Na3CaYTe4 [P-43m] by PET-OMat-S (machine-learned potential) (remark: without LO-TO splitting) => maximum zone-center phonon frequency (no LO-TO splitting) 217 cm^-1